When a nanosheet of WS<sub>2</sub> (space group P6<sub>3</sub>/mmc) (number of layers: 1) is calculated with rev-vdW-DF2, the hole mass (harmonic mean over directions) is 0.416 m_e.
When alpha-MgSO<sub>4</sub> is calculated with r2SCAN, the hole mass (harmonic mean over directions) is 2.587 m_e.
When Cs3P2Br4Cl5 (space group P1) is calculated with r2SCAN, the hole mass (harmonic mean over directions) is 1.094 m_e and the energy of mixing from Cs3P2Cl9 and Cs3P2Br9 in the P-3m1 structure is 2.384 meV/atom.
We ran r2SCAN on SnGeSi6O16 (space group C2) (remark: doubtful) and found that its hole mass (harmonic mean over directions) is 3.362 m_e.